Heusler Pd₂HfAl in Fm-3m, No. 225, r2SCAN structure
functional: LAK + Boltzmann transport with a constant mean free path
remark: the same calculation in r2SCAN missed its lab check; the lattice has imaginary phonons at 295 K in one or more functionals
ordinary Hall effect (OHE) coefficient at 295 K (weak field, negative for electrons): 0.130 ×10⁻¹⁰ m³/C

orthorhombic Pt₅Al₃ in Pbam, No. 55, r2SCAN structure, axes c < a < b
functional: r²SCAN + spin-orbit coupling + Boltzmann transport with a constant relaxation time
remark: the same calculation in r2SCAN missed its lab check on Hall coefficients for a constant mean free path
normal Hall coefficient at 295 K (low field along a, negative for n-type conduction): -8.20 ×10⁻¹⁰ m³/C
ordinary Hall coefficient for B ∥ b and ωcτ ≪ 1 at 295 K (RH < 0 for electrons): -1.56 ×10⁻¹⁰ m³/C
initial slope dρ_H/dB of the ordinary Hall resistivity at 295 K for B ∥ c (negative if electron-like): -0.271 ×10⁻¹⁰ m³/C
direction-averaged ordinary low-field Hall coefficient RH at 295 K (negative for electrons): -3.35 ×10⁻¹⁰ m³/C

ZrTi2H4 in Fd-3m, r2SCAN structure
functional: r²SCAN + spin-orbit coupling + Boltzmann transport with a constant relaxation time
remark: the same calculation in r2SCAN missed its lab check on Hall coefficients for a constant mean free path; its Fermi surface is small, so slight doping could change this greatly
ordinary Hall effect (OHE) coefficient at 295 K (weak field, negative for electrons): 47.3 ×10⁻¹⁰ m³/C

cubic CuAu₃ in Pm-3m, No. 221, r2SCAN structure
functional: LAK + Boltzmann transport with a constant mean free path
remark: the same calculation in r2SCAN missed its lab check
ordinary Hall effect (OHE) coefficient at 295 K (weak field, negative for electrons): -0.699 ×10⁻¹⁰ m³/C